Calculated properties

* MgO (Fm-3m), N on O's site, charge +2, spin 1/2, about C2v symmetry, nucleus: Mg with 5 O at 1.93 to 2.16 Å and 1 N at 1.98 Å, 1.98 Å from the atom with the most spin, mean of 2 alike: hybrid DFT (HSE06) (remark: this charge is never the stable one) magnesium-25 quadrupole coupling constant eQV_zz/h 10.9 MHz, quadrupole asymmetry parameter 0.63, ∫(ρ↑ − ρ↓) dV over the atom's Voronoi cell -0.003 electrons, PAW-sphere s spin population of the atom -0.001 electrons, N$_{p}$↑ − N$_{p}$↓ in the atom's PAW sphere -0.002 electrons, d-projected spin magnetization within the atom's PAW sphere -0.001 electrons
* c-In$_{2}$O$_{3}$, Mg atom occupying an In lattice site, charge +1, spin 1, on the In site with 6 O at a mean 2.19 Å, about C1 symmetry, nucleus: Mg with 6 O at 2.06 to 2.20 Å, part of the defect, 2.2 Å from the atom with the most spin: r2SCAN on HSE06 geometries (remark: a lower, rearranged state exists) magnesium-25 quadrupole coupling constant eQV_zz/h 5.04 MHz, ∫(ρ↑ − ρ↓) dV over the atom's Voronoi cell -0.012 electrons